Simulation summary

At the PBEsol+D3(BJ) level, Ga3AlPAs3 (space group Amm2) (+0.75% biaxial strain in the (001) plane) (remark: without LO-TO splitting) shows a highest Γ-point phonon frequency of 380 1/cm.
According to GGA-PBEsol, ordered ZnGe₀.₅Si₀.₅Sb₀.₅P₁.₅ (space group P1) has a shear sound speed (polycrystalline) of 3.208 km/s and a Debye temperature from elastic constants of 384.4 K.
At the DFT-LDA level, rhombohedral antimony tritelluride (space group R3̄m) (-0.8% [11̄00] uniaxial strain) shows a theoretical band gap of 0.00 eV. Experimentally, unstrained Sb2Te3 (tetradymite, R-3m) has a band gap of 0.3 eV (298 K).
According to HSE06 hybrid DFT, Ti₂Ru₃RhAl₂ (space group P4/mmm) has an average DOS within approximately ±0.2 eV of the Fermi level of 0.240 states/eV per atom.
According to OFR2, Ag₃Ga (space group Pm3̄m) has an enthalpy of formation of 0.01 eV/atom.
According to r2SCAN meta-GGA, Pd2In3 (space group P-3m1) (+2% uniaxial strain along [11-20]) has a volume per atom of 20.1 Å^3/atom.
According to r2SCAN meta-GGA, ordered In₀.₇₅Al₀.₂₅As₀.₅Sb₀.₅ (space group Pmm2) (remark: doubtful: the gap is so narrow that the bands may be inverted) has an electron band mass of 0.03 m0.
According to DFT-LDA, Cs₂PbSe₂O₈ (space group R3̄m) has a theoretical band gap of 3.17 eV.
According to PBEsol+D3, In₂SbAsS₆ (space group Pmn2₁) (remark: doubtful) has a directionally averaged hole effective mass (harmonic mean) of 0.892 m0.
At the GGA-PBEsol level, NaLuP₂O₆ (space group R3) (remark: without LO-TO splitting) shows a highest Γ-point phonon frequency of 1211 1/cm.
At the revPBE0 level, Pb₄CdS₅ (space group R3̄m) shows an elastic tensor component C33 of 89.35 GPa, an elastic tensor component C44 of 25.98 GPa, a Hill-averaged Poisson ratio of 0.341, a polycrystalline longitudinal elastic wave velocity v_l of 3.476 km/s, a shear sound speed (polycrystalline) of 1.708 km/s and a Debye temperature from elastic constants of 193.5 K.
At the r2SCAN meta-GGA level, Al2PSbO8 (space group Cmmm) shows an enthalpy of formation of -2.40 eV/atom.
At the rVV10 level, Zr₂MoSe₃Te₃ (space group P3m1) (remark: without LO-TO splitting) shows a highest Γ-point phonon frequency of 252 1/cm.
At the r2SCAN meta-GGA level, Ag₂CdGeS₄ (space group I4̄2m) (-2% [100] uniaxial strain) shows a softest optical mode frequency at q = 0 (negative if unstable) of 33.81 1/cm.
At the PET-MAD-S 1.6 (machine-learned potential) level, Sc5InN6 (space group P2/m) shows a volume per atom of 11.5 Å^3/atom.
According to MACE-MPA-0 (machine-learned potential), BaCrO₃ (space group Pm3̄m) (at the lattice parameters of BaMoO₃) (remark: without LO-TO splitting) has a highest Γ-point phonon frequency of 318 1/cm.